Computed values

Compound	Symmetry	Theory	Result
La₆CBi₂N	Fm3̄m	r2SCAN+rVV10	mean Bader effective charge QB of La 1.25 e; mean Bader effective charge QB of C -2.04 e; mean Bader effective charge QB of Bi -1.81 e; mean Bader effective charge QB of N -1.85 e
Ra₂LuMoO₆	Immm	r2SCAN+U	volume 15.0 A^3/atom
Co4Pt	Imma	r²SCAN	Drude plasma frequency 5.19 eV; RMS Fermi velocity 4.51 ×10⁵ m/s; resistivity–mean free path product (ρλ) 11.7 ×10⁻¹⁶ Ω m²; smallest intraband plasma frequency 4.91 eV; maximum plasma frequency 5.70 eV; ρλ product along the best axis 9.27 ×10⁻¹⁶ Ω m²
CaRu₃B₂	P6/mmm	r²SCAN	m(Ru) 0.47 Bohr magnetons